## amorphous SiO2 with 4.1×10¹⁴ OH/cm², MoO2Cl2 adsorbed on a full inhibitor layer of methanesulfonic acid (bound by MeSO3H + OH* → CH3SO3* + H2O; 3.4 per nm²), slab cell with a surface area of 1.45 nm²
r²SCAN+rVV10 results
remark: not checked against measurements; one patch of a glass that a learned potential made; the slab has a lower form
adsorption energy of the intact molecule, negative when bound: -0.63 eV

## 180° ferroelectric domain wall parallel to (010) in the polar orthorhombic (Pca2_1) phase of Zr0.875Ti0.125O2, tetragonal component conserved, polar layers matched across the boundary, one sample of random alloy disorder on 216 sites
r²SCAN+rVV10 results
a-axis length of the single-domain crystal: 5.256 angstrom
lattice constant b (of a single domain): 5.019 Å
monodomain lattice parameter c: 5.051 angstrom

## AlCl_ads → Al_ads + Cl_ads on the (111) surface of copper
r²SCAN+rVV10//rev-vdW-DF2 results
remark: the same calculation in rev-vdW-DF2 missed its lab check
activation energy from the adsorbed reactant: 0.98 eV
transition-state energy referenced to the vapour-phase reactant: -1.66 eV

## free-standing (100) film of 7 cation layers cut from body-centred tetragonal (P42/mnm) GaN, pristine surface, indexed using lattice parameters 5.5, 5.5 and 3.2 Å
r²SCAN+rVV10 results
remark: not checked against measurements
average surface M–N_3c bond length: 1.85 angstrom
average Bader charge of surface N_3c: -1.56 e
average surface M–N_4c bond length: 1.95 angstrom
average Bader charge of surface N_4c: -1.61 e

## Rh2Si (space group No. 62), anti-site disordering, degree of long-range order η = 0.74, 1 for perfect order, 0 for a random alloy, no lattice vibrations, isotropic average
PBEsol + Kubo-Greenwood results
remark: not checked against measurements; the perfect host distorts too
residual resistivity ρ_0: 145 μΩ cm

## oxygen vacancy (V_O) close to the interface between amorphous SiO2 and amorphous InGaZnO4, z = 0.7 Å into a-InGaZnO4 (z = 0 at interface 2), bonding neighbors: 1 In, 1 Si, 1 Zn
HSE06 results
remark: one site in one model; one charge is only metastable; the glass itself may hold the carrier; this method missed its lab check
E_t − E_v (+1/0), a-InGaZnO4: 2.96 eV
(+1/0) charge transition level below the CBM of amorphous InGaZnO4: -0.34 eV
E_t − E_v (+1/0), a-SiO2: 4.12 eV
(+1/0) charge transition level below the CBM of amorphous SiO2: 3.35 eV

## Ir2La (space group No. 227), geometry optimized at the r²SCAN level
r²SCAN with spin–orbit coupling results
v_F (Fermi-surface average): 2.80 ×10⁵ m/s

## electron-attachment-induced cleavage of vapor-phase HfF2(NH3) into neutral HfF(NH3) and the atomic fluorine anion
CCSD(T)//ωB97X-D3(BJ) results
remark: not checked against measurements; the spin-orbit correction may lower a closed shell slightly too much
thermochemical reaction threshold ΔE(0 K): 3.45 eV

## decomposition of surface-bound CH3NH to surface-bound CH3 and NH on aluminum-terminated Al3Ti(110)
harmonic transition-state theory on optB88-vdW//rev-vdW-DF2 results
remark: the same calculation in rev-vdW-DF2 missed its lab check on barriers
log₁₀ of the forward rate constant k_f (s⁻¹) at 200 °C: -3.5
log₁₀ of the forward rate constant k_f (s⁻¹) at 300 °C: -0.4
log₁₀ of the forward rate constant k_f (s⁻¹) at 400 °C: 1.7
log10 of the reverse reaction rate per site in s⁻¹ at unit coverages and 300 °C: -7.0

## low-density amorphous InGaZnO4 (5.53 g/cm³), O atom (bonded to 1 In, 1 Ga and 2 Zn; 2.91 Å from the defect) at an O vacancy holding one H (charge +1; as H on metal; the missing O was bonded to 1 Ga and 2 Zn; nearest metals Ga at 1.7 Å, Zn at 1.8 Å, Zn at 2.4 Å, Zn at 3.3 Å and Zn at 3.4 Å)
HSE06 on r²SCAN geometries results
remark: such values missed their lab check; a learned potential made the glass
C_Q (e²qQ/h) of ¹⁷O: 2.95 MHz

## baddeleyite-type hafnium(IV) oxide, W_i, charge -1, spin 1/2, about C1 symmetry, nucleus: O with 4 Hf at 2.15 to 2.30 Å and 1 W at 2.28 Å, 2.28 Å from the atom with the most spin
HSE06 results
smallest-magnitude principal value of the ¹⁷O hyperfine tensor: -5.07 MHz
principal component of A(¹⁷O) with the second-largest magnitude: -5.85 MHz
largest-magnitude principal value of the ¹⁷O hyperfine tensor: -10.2 MHz
A_iso^core(¹⁷O): 0.54 MHz

## Al at the Mo Σ3 (111) symmetric tilt GB with [1-10] tilt axis (bcc), areal solute density 1/0.69 nm⁻²
RPBE results
remark: only its sign in r2SCAN was checked against measurements
free-surface minus interface segregation energy per solute atom (Rice-Wang, negative = embrittling), with the solute at its as-cleaved surface site: -0.45 eV

## free-standing (0001) film of 4 cation layers cut from layered hexagonal (P63/mmc) AlN, pristine surface, indexed using lattice parameters 3.3, 3.3 and 4.1 Å
r²SCAN+rVV10 results
remark: not checked against measurements
in-plane surface stress τ in the direction of the 3.29 Å cell vector (positive in tension): 4.55 N/m
surface stress component perpendicular to the 3.29 Å axis (positive in tension): 4.55 N/m
absolute value of the shear surface stress τ_xy with x parallel to the 3.29 Å lattice vector: 0.00 N/m

## an isolated pair of neutral Ag and Lu atoms, lowest electronic state found, classical scattering by the repulsive part of the potential, by centre-of-mass energy
scalar-relativistic Hartree-Fock results
remark: not checked against measurements
diffusion cross section at 100 eV: 5.05 Å²
diffusion cross section at 300 eV: 3.28 Å²
diffusion cross section at 1000 eV: 1.93 Å²
diffusion cross section at 3000 eV: 1.10 Å²

## isolated F⁰–Sb⁰ atom pair, minimum-energy electronic state among those found
scalar-relativistic r²SCAN results
energy difference ΔE between the second-lowest and lowest electronic configurations found at a separation of 0.4 Å: 0.58 eV
energy difference ΔE between the second-lowest and lowest electronic configurations found at a separation of 0.45 Å: 0.32 eV
energy difference ΔE between the second-lowest and lowest electronic configurations found at a separation of 0.5 Å: 0.87 eV
energy difference ΔE between the second-lowest and lowest electronic configurations found at a separation of 0.8 Å: 0.87 eV
energy difference ΔE between the second-lowest and lowest electronic configurations found at a separation of 0.9 Å: 0.01 eV

## dissociation of adsorbed O2 into 2 O adatoms on the Al-terminated RuAl(100) surface
RPBE//rev-vdW-DF2 results
remark: it probably has a faster way to split; the saddle is mainly another motion than the bond's breaking
activation energy from the adsorbed reactant: 0.08 eV
transition-state energy referenced to the vapour-phase reactant: -2.81 eV

## the reactant complex of the gas-phase reaction MoF6 + Si(NH2)(OSiH3)3 → Mo(NHSi(OSiH3)3)F5 + HF, singlet; second reactant: a molecular model of an amino group on oxide; surface modeled: silicon oxynitride
PBE0-D3(BJ)//ωB97X-D3(BJ) results
remark: not checked against measurements
enthalpy at 298 K with respect to the infinitely separated reactants: -41.3 kJ mol⁻¹

## dissociative ionization of gaseous Ga(CF3) to Ga + CF3⁺ + 2 e⁻ by electron impact
r²SCAN-D4//ωB97X-D3(BJ) results
remark: not checked against measurements
thermochemical reaction threshold ΔE(0 K): 11.70 eV

## wolfram (space group No. 223), Ru_i
r²SCAN results
q_Bader(Ru): -1.07 e
magnetic moment on the Ru atom: 0.0 μ_B
Ω_rel: 21.4 Å3
d_min(Ru-W): 2.32 angstrom

## the reaction SiH4* → SiH3* + H* on Rh(111) precovered with 4.0 Cl per nm², 1.01 nm² cell
harmonic transition-state theory on RPBE//rev-vdW-DF2 results
remark: an adsorbed state may be short-lived; it may split as it lands; no saddle was found on the path; further bonds break past the saddle; the reactant is unbound in this method, so this means little
log₁₀ of the forward rate constant k_f (s⁻¹) at 200 °C: 12.1
log₁₀ of the forward rate constant k_f (s⁻¹) at 300 °C: 12.3
log₁₀ of the forward rate constant k_f (s⁻¹) at 400 °C: 12.5

## electron-impact ion-pair formation from gas-phase TiCl4(NH3) giving TiCl3(NH3)⁺ and Cl⁻
PBE0-D3(BJ)//ωB97X-D3(BJ) results
remark: not checked against measurements
thermochemical reaction threshold ΔE(0 K): 7.05 eV

## gaseous GeEt3Cl⁻, doublet, anion of: chlorotriethylgermane
ωB97X-D3(BJ) results
remark: the ion is at best metastable
Hirshfeld charge of the germanium atom: 0.22 e
least positive Hirshfeld charge on one ethyl ligand: -0.23 e
most positive Hirshfeld charge on one ethyl ligand: -0.22 e
Hirshfeld charge of the chlorine atom: -0.54 e
Hirshfeld spin population on the Ge atom: 0.56
lowest Hirshfeld spin population on one ethyl ligand: 0.05

## SiH2OH* on the Si-terminated hexagonal MoSi2(10-11) surface
r²SCAN+rVV10//rev-vdW-DF2 results
remark: the same calculation in rev-vdW-DF2 missed its lab check; the surface itself rearranges; some starts fell apart, so it may be short-lived
formation energy referenced to gas-phase H2O, SiH4 and H2: -2.07 eV

## amorphous Al2O3 with 7.2×10¹⁴ OH/cm², MoCl5 adsorbed on a full inhibitor layer of benzenethiol (bound by PhSH + OH* → C6H5S* + H2O; 2.7 per nm²), 1.11 nm² supercell, gas pressure 10 Pa
transition-state theory on r²SCAN+rVV10 results
remark: not checked against measurements; one patch of a glass that a learned potential made; the slab has a lower form; with estimated vibrations
log10 θ_mol,eq (fractional, non-reactive) at 400 °C: -3.5